Computed values

At the r²SCAN+rVV10 with HSE06 band edges level, the rhombohedral TlErS2(0001)/hexagonal cadmium sulfide (10-10) heterojunction (remark: 4f levels left out) shows a valence band step from CdS to TlErS2 of 1.99 eV and a conduction band step from CdS to TlErS2 of 1.61 eV. At the r²SCAN+rVV10 level, the interface between Cu3Au(111) and La-ended lanthanum oxyorthosilicate (010) (X1 oxyorthosilicate type) (remark: this method failed a lab check: a work of adhesion's change between two substrates) shows a W_sep of 0.830 J/m^2, a min(W_sep, 2γ_metal) of 0.829 J/m^2 and a wetting angle of 119 deg. At the r²SCAN+rVV10 with HSE06 band edges level, the tetragonal InGaSb2(100) [zincblende (110)]/silica(001) [I-42d] heterojunction shows a valence band step from SiO2 to InGaSb2 of 4.45 eV. At the r²SCAN+rVV10 level, the interface between copper(111) and Al-ended titanium aluminum carbide 312 (0001) (312 MAX type) shows a W_sep of 3.31 J/m^2, a min(W_sep, 2γ_metal) of 3.31 J/m^2, a wetting angle of 38.4 deg and an equilibrium interfacial distance d0 of 2.09 Å. According to r²SCAN+rVV10 with HSE06 band edges, the cubic cadmium sulfide (110)/orthorhombic ruthenium diantimonide (010) heterojunction has a valence band step from RuSb2 to CdS of -1.15 eV and a conduction band step from RuSb2 to CdS of 0.442 eV. At the DFT (r2SCAN) level, Sr2MgTeO6 in C2/m (partner: Pd(001), face: (3 1 -1)) shows an adhesion work on the Pd(001) surface (r2SCAN meta-GGA) of 1.06 J/m^2, an adhesion-to-cohesion ratio for contact with palladium (001) at the r²SCAN level of 0.30 and an interface energy γ_int with the (001) face of palladium from r²SCAN of 2.04 J/m^2. At the r²SCAN with HSE06 band edges level, the samarium–beryllium telluride (110) interface (remark: this method failed a lab check: a barrier's change between two contacts on one III–V crystal; this method failed a lab check: a barrier's change between two nitrides or other such compounds on Si or Ge; 4f levels left out) shows a ΦBn of 1.23 eV and a ΦBp of 1.18 eV. According to r²SCAN+rVV10, I41/amd Sn(100) on C2/m Sr2Ru3O10(100) has a W_sep of 1.73 J/m^2, a shortest nearest-neighbour distance across the interface of 2.06 Å and a contact potential difference Φ(Sn) − Φ(Sr2Ru3O10) of -0.0259 eV. According to r²SCAN+rVV10, the interface between nickel(111) and Sr-ended strontium hafnate (010) (orthorhombic perovskite type) (remark: this method failed a lab check: a work of adhesion's change between two substrates) has a W_sep of 1.27 J/m^2, a min(W_sep, 2γ_metal) of 1.27 J/m^2 and a wetting angle of 119 deg. At the r²SCAN+rVV10 level, rhombohedral aluminum fluoride (01-12) covered by cubic calcium oxide (100) shows a W_sep of 0.360 J/m^2, a shortest nearest-neighbour distance across the interface of 2.39 Å and an interface dipole Δ of -0.0130 eV. According to r²SCAN+rVV10, 2L-Ta2CS2 has a normal stiffness Kn of 79.7 GPa/nm, a ks of 20.3 GPa/nm and an interlayer gap between outermost atomic planes of 3.06 Å. At the r²SCAN+rVV10 level, the interface between tantalum(110) and TiAl-ended Ti3AlC(111) (antiperovskite type) shows a W_sep of 4.79 J/m^2, a min(W_sep, 2γ_metal) of 4.79 J/m^2, a wetting angle of 47.5 deg and an equilibrium interfacial distance d0 of 2.30 Å. At the r²SCAN+rVV10 with HSE06 band edges level, monolayer calcium iodide stacked on monolayer hafnium trisulfide shows a conduction band step from HfS3 to CaI2 of 2.19 eV. According to r²SCAN+rVV10, trigonal CaCd2P2(0001) covered by orthorhombic zirconium monosilicide (010) (remark: this method failed a lab check: work of separation) has a W_sep of 1.11 J/m^2. At the r²SCAN+rVV10 level, P4/nmm LiOH(001) on Fd-3m Si(100) shows a W_sep of 0.203 J/m^2, a shortest nearest-neighbour distance across the interface of 2.48 Å and an interface dipole Δ of -0.780 eV. According to DFT (r2SCAN), Sc3Ti on amorphous Al2O3 (remark: a learned potential made the glass; this method failed a lab check: effective work function on HfO₂) has an EWF of 3.44 eV. At the r²SCAN+rVV10 level, rhombohedral magnesium titanate (01-12) covered by fcc aluminum(111), lattice match 3 shows a shortest nearest-neighbour distance across the interface of 1.83 Å and an interface dipole Δ of 0.830 eV. At the r²SCAN+rVV10 level, the interface between cadmium(0001) and zirconia(101) (tetragonal zirconia structure) (remark: this method failed a lab check: a work of adhesion's change between two substrates) shows a W_sep of 0.530 J/m^2, a min(W_sep, 2γ_metal) of 0.527 J/m^2 and a wetting angle of 81.6 deg. At the r²SCAN+rVV10 with HSE06 band edges level, the rhombohedral barium hexafluorostannate (01-12)/cubic silicon(100) heterojunction, lattice match 3 shows a valence band step from Si to BaSnF6 of -6.65 eV and a conduction band step from Si to BaSnF6 of -0.0174 eV. According to DFT (r2SCAN), AlTa3N4 in Pm-3m has a mean atomic volume of 10 Å³ per atom. According to r²SCAN+rVV10, fcc gold(111) covered by A15 Nb3Te(111) has a W_sep of 3.24 J/m^2, a shortest nearest-neighbour distance across the interface of 2.76 Å and a contact potential difference Φ(Nb3Te) − Φ(Au) of -1.68 eV. According to r²SCAN+rVV10 with HSE06 band edges, I4/mcm TlInTe2(100) on I4/mcm KInTe2(100) has a valence band step from KInTe2 to TlInTe2 of 0.594 eV and a conduction band step from KInTe2 to TlInTe2 of -0.103 eV. According to r²SCAN+rVV10, hexagonal tungsten disulfide (0001) covered by hexagonal magnesium(0001) has a shortest nearest-neighbour distance across the interface of 2.70 Å and an interface dipole Δ of -0.584 eV. At the r²SCAN+rVV10 with HSE06 band edges level, the cubic barium fluoride (111)/cubic indium phosphide (111)A heterojunction, lattice match 3 shows a valence band step from InP to BaF2 of -5.49 eV and a conduction band step from InP to BaF2 of 1.96 eV. According to r²SCAN+rVV10 with HSE06 band edges, the trigonal lanthanum oxide (0001)/orthorhombic RuGa2(001) heterojunction has a valence band step from RuGa2 to La2O3 of -3.13 eV and a conduction band step from RuGa2 to La2O3 of 1.55 eV. According to r²SCAN+rVV10 with HSE06 band edges, the fcc aluminum(111)/trigonal titanium disulfide (0001) interface (remark: this method failed a lab check: a barrier's change between two metals on one substrate) has a ΦBn of 0.253 eV and a ΦBp of 0.361 eV. According to r²SCAN+rVV10, tetragonal InPS4(100) covered by fcc silver(100) has a shortest nearest-neighbour distance across the interface of 2.60 Å and an interface dipole Δ of -1.36 eV. At the r²SCAN+rVV10 with HSE06 band edges level, the hexagonal niobium diselenide (0001)/cubic hafnium oxide (111) interface (remark: this method failed a lab check: a barrier's change between two metals on one substrate) shows a ΦBn of 3.94 eV and a ΦBp of 1.49 eV. According to r²SCAN+rVV10 with HSE06 band edges, the chalcopyrite silver gallium telluride (101)/cubic gallium phosphide (110) heterojunction has a valence band step from GaP to AgGaTe2 of 0.328 eV and a conduction band step from GaP to AgGaTe2 of -0.826 eV. At the DFT (r2SCAN) level, Co21Ga2B6 in Fm-3m shows a formation energy from the elements of -0.1 eV per atom. At the r²SCAN+rVV10 level, cubic ZrMo2(111) covered by fcc platinum(111) shows a W_sep of 5.69 J/m^2, a shortest nearest-neighbour distance across the interface of 2.69 Å and a contact potential difference Φ(Pt) − Φ(ZrMo2) of 1.16 eV. According to DFT (r2SCAN), ZrCoZn in Cmcm has a mass density of 7.85 g cm⁻³, a decomposition energy ΔEd (compound minus competing phases) of 15 meV/atom, an atomisation energy per atom of 4.26 eV per atom and a N(EF) of 0.53 per eV per atom.